Calculated properties

At the r²SCAN+rVV10 level, co-substituted antipolar Pbca-ZrO2 with Al at a cation fraction of 6.25% and Cl at an anion fraction of 3.12% (no applied stress, one SQS realization with cell contents Zr30Al2O62Cl2) shows an ECN of Cl of 2.5 and a mean bond length of chlorine atoms of 2.463 Å.